DFT results

Task: estimate the r2SCAN-D4//PBE0-D3(BJ) result for the gas-phase reaction VOCl3 + H2O → VOCl2(OH) + HCl (remark: not checked against measurements).
Answer: molar enthalpy of reaction, Δ_rH_m, at 298 K 3.6 kJ/mol

Task: estimate the r2SCAN+rVV10 result for the reaction O-H* + MoO2Cl2 → O-MoO2Cl* + HCl at a full inhibitor layer of aniline (bound by aniline + OH* → C6H6N* + H2O; 3.4 per nm²) on a-SiO2 with a surface OH coverage of 4.1 per nm² (1.45 nm² cell) (remark: not checked against measurements; one patch of a glass that a learned potential made; the slab has a lower form).
Answer: transition-state energy relative to the separated reactants 1.05 eV, surface reaction barrier starting from the adsorbed state 1.64 eV, E(adsorbed products) − E(separated reactants) -0.12 eV and reaction energy to the fully separated products, referenced to the separated reactants 0.23 eV